formula	symmetry	case	method	remark	magnetic moment [μB per atom]	measured
NiTiCl6	#146	nanosheet, 1 monolayer	DFT (PBEsol)	-	0.2	-
NiFe(11-20) surface	#166	8.7 Å thick	DFT (PBE)	-	1.7	-
LaNiC2	-	(010) film, about 9 Å thick (on the ordered crystal's own axes), with Si for the outermost C	DFT (r2SCAN)	-	0.1	-
CeMn2Ge2(100) surface	#139	3.9 Å thick	DFT (PBEsol)	doubtful	0.9	-
CoPtNi(010) surface	#44	8.9 Å thick	optB88-vdW	-	1.0	-
Fe3Ni2(0001) surface	#166	12.1 Å thick	DFT (PBEsol)	-	1.9	-
PdNi5(100) surface	#12	3.8 Å thick	DFT (PBEsol)	-	0.7	-
H2CrO2	#36	-	r2SCAN+rVV10	not the ground state	0.8	-
CeTe3	Cmcm	sheet, 1 layer	DFT (LDA)	-	0.1	-
MgMnZn2Cl8	-	nanosheet	DFT (PBE)	-	0.4	-
beta-H2CoO2	-	-	hybrid DFT (HSE06)	-	0.6	-
CoFe	#221	-	DFT (PBE)	-	2.2	saturation moment per atom 2.5 μB (0 K)
FeCo2O4	Fd-3m	-	DFT (PBEsol)	-	0.6	saturation moment per atom 0.143 μB (spinel)
CoCu	#187	-	optB86b-vdW	-	0.8	-
Fe2As(001) surface	#129	17.3 Å thick	DFT (r2SCAN)	-	1.7	-
CdCl2-type CoCl2	-	nanosheet, 2-layer slab	hybrid DFT (HSE06)	-	1.0	-